- gaseous TiCl3(OtBu), name: (tert-butoxo)trichlorotitanium: binary-encounter-Bethe (BEB) theory on G0W0 levels//ωB97X-D3(BJ) (remark: not checked against measurements) total electron ionization cross section at 12 eV 0.224 Å², total electron ionization cross section at 15 eV 3.04 Å², total electron ionization cross section at 20 eV 9.16 Å², total electron ionization cross section at 30 eV 17.7 Å², total electron ionization cross section at 50 eV 24.7 Å², total electron ionization cross section at 70 eV 26.2 Å²